Simulation summary

cubic MgS(100) grown on cubic Sc₄C₃(100) by r2SCAN+rVV10 -> work of separation 0.842 J/m², shortest distance across 2.55 Å, interface dipole 0.230 eV